Simulation summary

Calculations on RhPO4 (rhodium(III) phosphate) in Imma with r²SCAN yield a density of 4.48 g/cm³, an energy above competing phases of -28 meV/atom and a cohesive energy of 5.09 eV/atom.

Calculations on the titanium tungsten nitride Ti2W3N5 in Amm2 with r²SCAN yield a density of 12.02 g/cm³, a cohesive energy of 6.70 eV/atom and a states at Fermi level of 0.243 per eV per atom.

Calculations on orthorhombic bismuth chromite with r²SCAN+U yield a density of 8.80 g/cm³. Experimentally, BiCrO3 (perovskite, C2/c) has a density of 8.715 g/cm³ (from unit-cell volume).

With r²SCAN, we obtain for HfSn3O8 in Pmma a density of 7.51 g/cm³, an energy above competing phases of 12 meV/atom and a cohesive energy of 5.58 eV/atom.

With r²SCAN, we obtain for the Ru-Pd compound RuPd7 in P63/mmc a density of 11.70 g/cm³, a cohesive energy of 4.29 eV/atom and a states at Fermi level of 1.009 per eV per atom.

Calculations on Pb2Ta2O7 (lead pyrotantalate) in Cmc21 with r²SCAN+rVV10 yield a density of 9.64 g/cm³, an energy above competing phases of 29 meV/atom and a cohesive energy of 6.43 eV/atom.

With r²SCAN+rVV10, we obtain for the potassium palladium germanide K2Pd3Ge3 in P4/nmm a density of 5.86 g/cm³, an energy above competing phases of 68 meV/atom, a cohesive energy of 3.79 eV/atom and a states at Fermi level of 0.38 per eV per atom.

With r²SCAN, we obtain for UPtGe in R3m a density of 12.42 g/cm³, an energy above competing phases of 185 meV/atom and a cohesive energy of 5.69 eV/atom.

With GGA-PBEsol, we obtain for UB2 (uranium diboride) in P6/mmm a density of 13.40 g/cm³, an energy above competing phases of -177 meV/atom and a states at Fermi level of 0.76 per eV per atom. When it is measured, the density is 12.82 g/cm³.

Calculations on the lead bismuth telluride Pb8Bi9Te9 in C2/m with rev-vdW-DF2 yield a density of 8.61 g/cm³, an energy above competing phases of 35 meV/atom and a states at Fermi level of 0.17 per eV per atom.

Calculations on the hafnium gallium antimonide HfGaSb in P4/nmm with r²SCAN+rVV10 yield a density of 9.77 g/cm³, an energy above competing phases of 134 meV/atom, a cohesive energy of 4.57 eV/atom and a states at Fermi level of 0.68 per eV per atom.

With r²SCAN, we obtain for the cesium barium oxide CsBa4O4 in I4/m a density of 5.40 g/cm³, an energy above competing phases of 128 meV/atom, a cohesive energy of 4.57 eV/atom and a states at Fermi level of 0.12 per eV per atom.

With r²SCAN+U, we obtain for the calcium manganese aluminum oxide Ca2MnAlO5 in Ima2 a density of 3.73 g/cm³, an energy above competing phases of 3 meV/atom and a states at Fermi level of 0.06 per eV per atom.

Calculations on As1 B1 Ge6 Ni16 Pt16 Si24 in P1 with r²SCAN yield a density of 9.90 g/cm³, an energy above competing phases of 42 meV/atom and a states at Fermi level of 0.29 per eV per atom.

With r²SCAN, we obtain for Ta18N29 in Cm (no spin) a density of 9.93 g/cm³, a cohesive energy of 7.23 eV/atom and a states at Fermi level of 0.07 per eV per atom.

Calculations on the hafnium zirconium nitride Hf3Zr2N4 in C2/m with r²SCAN yield a density of 10.90 g/cm³, an energy above competing phases of 44 meV/atom, a cohesive energy of 7.24 eV/atom and a states at Fermi level of 0.33 per eV per atom.

Calculations on sulvanite-type copper tantalum sulfide with r²SCAN yield a density of 5.02 g/cm³, an energy above competing phases of -64 meV/atom and a cohesive energy of 4.64 eV/atom.

Calculations on nickelphosphide (trinickel phosphide) with r²SCAN yield a density of 8.08 g/cm³, an energy above competing phases of -16 meV/atom, a cohesive energy of 4.77 eV/atom and a states at Fermi level of 0.53 per eV per atom. Experimentally, it has a density of 7.833 g/cm³ (x-ray).

Calculations on CsNiO2 in I-42d with r²SCAN+U yield a density of 5.27 g/cm³ and an energy above competing phases of 79 meV/atom.

With r²SCAN, we obtain for the rubidium protactinium phosphide RbPa2P3 in P-3m1 a density of 6.66 g/cm³, a cohesive energy of 5.09 eV/atom and a states at Fermi level of 0.763 per eV per atom.

With r²SCAN, we obtain for the thulium copper antimonide Tm6CuSb2 in P-62m a density of 9.47 g/cm³, an energy above competing phases of 13 meV/atom and a states at Fermi level of 0.85 per eV per atom.

With r²SCAN, we obtain for the magnesium beryllium indium telluride Mg7Be15In2Te24 in P1 a density of 4.66 g/cm³, an energy above competing phases of 89 meV/atom and a cohesive energy of 3.22 eV/atom.

With GGA-PBEsol, we obtain for Hf1 Mg5 Na2 Ru4 Ta4 in P4mm a density of 7.87 g/cm³, an energy above competing phases of 24 meV/atom and a states at Fermi level of 0.43 per eV per atom.

With r²SCAN, we obtain for Ir4Zn4B in I4/mmm (no spin) a density of 14.31 g/cm³, a cohesive energy of 4.67 eV/atom and a states at Fermi level of 0.366 per eV per atom.